Q: What does DFT-HSE06 give for a (110) film of Ba2MgAu (about 8 Å thick (on the ordered crystal's own axes), with Ni for the outermost Au)?
A: The E_vac − EF is 2.32 eV.